DFT results

η-Ti3N2 (R-3m), at a pressure of 20 GPa by r²SCAN → DOS near EF (about ±0.2 eV) 0.377 states/eV per atom
GeSbSe3 (R3m), at the lattice parameters of GeSbTe3 by r2SCAN+rVV10 → DOS near EF (about ±0.2 eV) 0.843 states/eV per atom
Cu3Al (I4/mmm) by HSE12 → DOS near EF (about ±0.2 eV) 0.230 states/eV per atom, ⟨vF⟩ 13.88 10⁵ m/s
Ta3Mo2 (R-3m) by LDA → DOS near EF (about ±0.2 eV) 0.648 states/eV per atom
Sc3C2 (R-3m), at the lattice parameters of Sc3N2 by LDA (VWN) → DOS near EF (about ±0.2 eV) 0.511 states/eV per atom
W2S (P4/nmm) by optB88-vdW → DOS near EF (about ±0.2 eV) 0.584 states/eV per atom
RuPt (P4/mmm), +2.25% [100]/[001] shear strain by HSE → DOS near EF (about ±0.2 eV) 1.041 states/eV per atom, ⟨vF⟩ 5.993 10⁵ m/s, elastic strain energy 4.881 meV atom⁻¹, shear stress 4.959 GPa
delafossite PdCoO2 by WC → DOS near EF (about ±0.2 eV) 0.174 states/eV per atom, ⟨vF⟩ 4.964 10⁵ m/s
TaRh (Pmma) by WC → DOS near EF (about ±0.2 eV) 0.949 states/eV per atom, ⟨vF⟩ 4.171 10⁵ m/s
In4AlPSb4 (R3m) by PBEsol+D3(BJ) → DOS near EF (about ±0.2 eV) 0.042 states/eV per atom
NbTi3Sb2P2 (P3m1), -1.5% uniaxial strain along [0001] by GGA-PBEsol → DOS near EF (about ±0.2 eV) 0.402 states/eV per atom, elastic strain energy 1.635 meV atom⁻¹, uniaxial stress (+ tensile, − compressive) -1.994 GPa
W3Nb (Cmcm) by optB86b-vdW → DOS near EF (about ±0.2 eV) 0.360 states/eV per atom
Mg4LiAg2 (R-3m) by r2SCAN+SOC → DOS near EF (about ±0.2 eV) 0.353 states/eV per atom
Y3PS2 (P-3m1) by r²SCAN → DOS near EF (about ±0.2 eV) 0.360 states/eV per atom, unscreened plasma energy averaged over polarisation directions 5.676 eV, bare in-plane plasma frequency ωp,ab 5.736 eV, unscreened plasma frequency along c 5.555 eV, product of resistivity and electron mean free path, averaged over directions 13.42 10⁻¹⁶ Ω m², in-plane ρλ product 13.01 10⁻¹⁶ Ω m²
Sb3AlN3P (P3m1), at the lattice parameters of In3AlN3P by LAK → DOS near EF (about ±0.2 eV) 0.315 states/eV per atom
Hf6NiGe2 (P-62m), uniaxial strain ∥ [0001]: +0.5% by r²SCAN → DOS near EF (about ±0.2 eV) 0.826 states/eV per atom, elastic strain energy 0.163 meV atom⁻¹, uniaxial stress (+ tensile, − compressive) 0.453 GPa
Ti2S (P6_3/mmc) by optB86b-vdW → DOS near EF (about ±0.2 eV) 0.705 states/eV per atom
BaRuAs (P4/nmm) by HSE → DOS near EF (about ±0.2 eV) 0.489 states/eV per atom
MoIr4Al5 (P4/mmm) by r²SCAN → DOS near EF (about ±0.2 eV) 0.414 states/eV per atom
Zr2Pt2GaAl (P-6m2) by SG4 → DOS near EF (about ±0.2 eV) 0.543 states/eV per atom
C54 TiSi2 (Fddd), +1.2% uniaxial strain along [100] by HSEsol → DOS near EF (about ±0.2 eV) 0.273 states/eV per atom, elastic strain energy 1.891 meV atom⁻¹, uniaxial stress (+ tensile, − compressive) 3.792 GPa
Pd2Te (P6_3/mmc) by rev-vdW-DF2 → DOS near EF (about ±0.2 eV) 0.624 states/eV per atom
Co2ZrGe2 (I4/mmm), (110) biaxial strain, ε = -1.6% by r²SCAN → DOS near EF (about ±0.2 eV) 0.546 states/eV per atom, elastic strain energy 8.332 meV atom⁻¹, avg. in-plane stress (+ = tension) -5.981 GPa
Cu4InSn (F-43m) by LDA → DOS near EF (about ±0.2 eV) 0.232 states/eV per atom